niobium diselenide, two-dimensional crystal, in-plane ε$_{xx}$ = ε$_{yy}$ = +3.6%; DFT-PBEsol; lowest q = 0 optical phonon frequency ν$_{opt}$ (minus sign if imaginary): 120.6 cm-1
half-Heusler HfNiSi, external pressure of 8 GPa; PET-OMat-S+D3(BJ) (machine-learned potential); lowest q = 0 optical phonon frequency ν$_{opt}$ (minus sign if imaginary): 270.4 cm-1
indium monotelluride, two-dimensional crystal, in-plane ε$_{xx}$ = ε$_{yy}$ = -1%; DFT (LDA); lowest q = 0 optical phonon frequency ν$_{opt}$ (minus sign if imaginary): 31.48 cm-1
Sn2GeSe6 in P-31m; SevenNet-0+D3(BJ) (machine-learned potential); lowest q = 0 optical phonon frequency ν$_{opt}$ (minus sign if imaginary): 39.52 cm-1
rutile (titanium dioxide), under biaxial strain of +1% in the (001) plane; GFN1-xTB (tight binding); lowest q = 0 optical phonon frequency ν$_{opt}$ (minus sign if imaginary): -172.5 cm-1
zirconium germanate in No. 65, ε_[100] = +1%, uniaxial; DFT-PBEsol; lowest q = 0 optical phonon frequency ν$_{opt}$ (minus sign if imaginary): 130.1 cm-1; mean high-frequency relative permittivity: 4.951; n$_{avg}$ (long-wavelength limit, mean over directions): 2.225
SnSi3Ge4 in P-4m2, +0.8% uniaxial strain along [001]; DFT (r2SCAN); lowest q = 0 optical phonon frequency ν$_{opt}$ (minus sign if imaginary): 62.61 cm-1
HfSi5N8 in Pm; GFN1-xTB (tight binding); lowest q = 0 optical phonon frequency ν$_{opt}$ (minus sign if imaginary): 51.51 cm-1
tetragonal titanium hydride; DFT-PBEsol; lowest q = 0 optical phonon frequency ν$_{opt}$ (minus sign if imaginary): 1144 cm-1
IrPt in P4/mmm; DFT-PBE; lowest q = 0 optical phonon frequency ν$_{opt}$ (minus sign if imaginary): 134.9 cm-1
Ga2Al3As4Sb in R3m; DFT-PBE; lowest q = 0 optical phonon frequency ν$_{opt}$ (minus sign if imaginary): 41.21 cm-1
α-rhodium(III) oxide, under biaxial strain of +2% in the (0001) plane; PET-OMat-S (machine-learned potential); lowest q = 0 optical phonon frequency ν$_{opt}$ (minus sign if imaginary): 183.4 cm-1
HfZn$_{2}$ in No. 227, with the lattice vectors of HfW$_{2}$; SevenNet-l3i5 (machine-learned potential); lowest q = 0 optical phonon frequency ν$_{opt}$ (minus sign if imaginary): 56.58 cm-1
Mo$_{2}$Co$_{3}$Pt$_{3}$ in No. 47; MACE-MPA-0 (machine-learned potential); lowest q = 0 optical phonon frequency ν$_{opt}$ (minus sign if imaginary): 81.24 cm-1
Ba$_{2}$PbZr$_{3}$O$_{9}$ in No. 123; MACE-MPA-0 (machine-learned potential); lowest q = 0 optical phonon frequency ν$_{opt}$ (minus sign if imaginary): -94.18 cm-1
PbCl2-type barium bromide; DFT-PBEsol; lowest q = 0 optical phonon frequency ν$_{opt}$ (minus sign if imaginary): 28.14 cm-1; mean high-frequency relative permittivity: 3.856; n$_{avg}$ (long-wavelength limit, mean over directions): 1.964 [experiment: refractive index = 1.75 (single value)]
ZnGeBr$_{6}$, two-dimensional crystal; DFT-PBEsol; lowest q = 0 optical phonon frequency ν$_{opt}$ (minus sign if imaginary): 59.43 cm-1
ZrCd$_{2}$ in No. 139, +3% equibiaxial strain in (001), other strain components zero; DFT-PBEsol; lowest q = 0 optical phonon frequency ν$_{opt}$ (minus sign if imaginary): 87.28 cm-1
CoNiSn$_{4}$ in No. 166; PET-OMat-S (machine-learned potential); lowest q = 0 optical phonon frequency ν$_{opt}$ (minus sign if imaginary): 70.95 cm-1
silica in No. 182, external pressure of 2 GPa; PBEsol+D3(BJ); lowest q = 0 optical phonon frequency ν$_{opt}$ (minus sign if imaginary): -81.85 cm-1
phosphorus in No. 64, under biaxial strain of +2.4% in the (010) plane; PBE+D4; lowest q = 0 optical phonon frequency ν$_{opt}$ (minus sign if imaginary): 107.5 cm-1
L12 ScAl3 in Pm-3m, +1.5% biaxial strain in the (001) plane; PET-OMat-S (machine-learned potential); lowest q = 0 optical phonon frequency ν$_{opt}$ (minus sign if imaginary): 213.9 cm-1
cinnabar-type mercury telluride, +2.25% equibiaxial strain in (0001), other strain components zero; PET-MAD-S 1.6 (machine-learned potential); lowest q = 0 optical phonon frequency ν$_{opt}$ (minus sign if imaginary): 22.84 cm-1
thallium lead iodide in No. 221; MS2; lowest q = 0 optical phonon frequency ν$_{opt}$ (minus sign if imaginary): -40.02 cm-1
HZO in No. 115; DFT-PBEsol; lowest q = 0 optical phonon frequency ν$_{opt}$ (minus sign if imaginary): 91.71 cm-1
Tl3NbSe4 in I-43m; DFT-PBEsol; lowest q = 0 optical phonon frequency ν$_{opt}$ (minus sign if imaginary): 28.04 cm-1; mean high-frequency relative permittivity: 8.966; n$_{avg}$ (long-wavelength limit, mean over directions): 2.994; signed birefringence (n$_{ε}$ − n$_{ω}$): 0.000
AgAlSSe in R3m, -3% biaxial strain in the (0001) plane; revPBE+D3(BJ); lowest q = 0 optical phonon frequency ν$_{opt}$ (minus sign if imaginary): 19.84 cm-1
CdMg$_{2}$Bi$_{2}$ in No. 164; PET-OMat-S (machine-learned potential); lowest q = 0 optical phonon frequency ν$_{opt}$ (minus sign if imaginary): 47.85 cm-1
trigonal tellurium, +3.6% equibiaxial strain in (0001), other strain components zero; DFT (LDA); lowest q = 0 optical phonon frequency ν$_{opt}$ (minus sign if imaginary): 82.77 cm-1
Co3Au3Al2 in Fmmm; MACE-MPA-0 (machine-learned potential); lowest q = 0 optical phonon frequency ν$_{opt}$ (minus sign if imaginary): -50.03 cm-1
cuprous oxide in No. 224; DFT-PBE; lowest q = 0 optical phonon frequency ν$_{opt}$ (minus sign if imaginary): 68.81 cm-1
Sn$_{4}$ZrGe$_{5}$ in No. 160; MACE-MPA-0 (machine-learned potential); lowest q = 0 optical phonon frequency ν$_{opt}$ (minus sign if imaginary): 17.85 cm-1